crystal  case  method  mean bond length at O sites [angstrom]
La-substituted m-phase HfO2 (P21/c) with a La cation fraction of 6.25% and a compensating O-vacancy fraction of 1.56%  Hf30La2O63 SQS supercell, one configuration, matched to the polar phase's (001) plane at +3% biaxial strain, own lowest-energy orientation  r²SCAN+rVV10  2.137